DFT results

When triclinic C<sub>18</sub>H<sub>10</sub>O<sub>3</sub>S<sub>3</sub> (P-1, triclinic) is calculated with r2SCAN+rVV10, the electron eff. mass (11° off the (100) normal) is 2.6 m_e, the effective mass of electrons at an angle of 5° to the crystallographic b axis is 5.2 m_e and the electron effective mass along a direction 4° from the reciprocal axis c* is 38 m_e.